DFT results

PBE0-D3(BJ) on r2SCAN+rVV10 geometries predicts that the reaction Ge-Ge + CH3OH → Ge-OCH3 + H-Ge of one molecule with one Ge-Ge bond in amorphous GeSe network (for the bond with the lowest-energy transition state found) (remark: barely checked against measurements; a learned potential made the glass; probably about 0.2 eV too low, to judge by coupled cluster on molecules; a higher saddle may lie on the way) has an activation barrier ΔE‡ referenced to the molecule's most stable precursor state at the bond of 0.58 eV.

HSE06-D3(BJ)//r2SCAN+rVV10 gives the etch step (*Si)(*SiH)2Si(CH3) + H2O(g) → (*Si)(*SiH)Si(CH3)(OH) + *SiH2 (H2O breaking the Si-Si chain bond) on slab of Si(110) whose top-layer atoms are each capped with one H (simulation cell of 1.25 nm²) (remark: r2SCAN+rVV10 missed its lab check on barriers) an activation energy Ea with respect to the adsorbed reactant state of 2.69 eV, an ETS (relative to separated reactants) of 2.51 eV and a reverse activation energy of 1.72 eV.

HSE06-D3(BJ)//r2SCAN+rVV10 predicts that the reaction O-Mg(C5H5)* + N2H4 → O-Mg(NHNH2)* + CpH (co-reactant's ligand exchange; following O-H* + MgCp2 → O-Mg(C5H5)* + CpH; the grafted Mg is bonded to one O and one OH of the surface) on α-cristobalite SiO2(101) with 4.9 single silanols per nm² (1.63 nm² cell) (remark: r2SCAN+rVV10 missed its lab check on barriers; a lower path may exist) has a reaction barrier with respect to the adsorbed initial state of 1.16 eV and an energy of the transition state with respect to the infinitely separated reactants of 0.10 eV.

HSE06-D3(BJ)//r2SCAN+rVV10 gives the etch step (*Ge)(*GeH)2Ge• + CHF3(g) → (*Ge)(*GeH)2GeF + CHF2(g) (the dangling bond taking F from CHF3) on slab of Ge(110) whose top-layer atoms are each capped with one H (simulation cell of 1.36 nm²) (remark: this method missed its lab check on barriers; semilocal DFT tends to lower or remove radicals' barriers) an activation energy Ea with respect to the adsorbed reactant state of 1.66 eV, an ETS (relative to separated reactants) of 1.49 eV, a reverse barrier from the adsorbed products of 0.95 eV and an overall activation energy (maximum energy rise from any state to any later state, desorption included) of 1.66 eV.